Task: estimate the PW6B95-D3(BJ)//ωB97X-D3(BJ) result for the entrance-channel complex of the gas-phase WBr3F2 + HF → WBr2F3 + HBr protolysis (spin doublet) (remark: not checked against measurements; strong spin-orbit coupling is left out).
Answer: enthalpy change from the free reactants at 298 K -42.9 kJ mol⁻¹

Q: What does PW6B95-D3(BJ)//ωB97X-D3(BJ) give for an intermediate minimum on the potential energy surface for the gas-phase ligand exchange TiH3Cl + BH3 → TiH4 + BH2Cl (singlet spin state, old bonds retained alongside the new) (remark: not checked against measurements)?
A: The enthalpy change from the free reactants at 298 K is -93.9 kJ mol⁻¹.

Q: What does ωB97M-V//ωB97X-D3(BJ) give for the product complex of the gas-phase abstraction Al(CH3CH(CH3)O)(CH3)2 + NH2 → Al(CH3CH(CH2)O)(CH3)2 + NH3 (spin doublet) (remark: not checked against measurements)?
A: The enthalpy change from the free reactants at 298 K is -118.7 kJ mol⁻¹.

Task: estimate the r²SCAN-D4//ωB97X-D3(BJ) result for the product complex of the gas-phase abstraction Al(CH3CH(CH3)O)(CH3)2 + O → Al(CH3CH(CH2)O)(CH3)2 + OH (total spin 1) (remark: not checked against measurements).
Answer: enthalpy change from the free reactants at 298 K -259.9 kJ mol⁻¹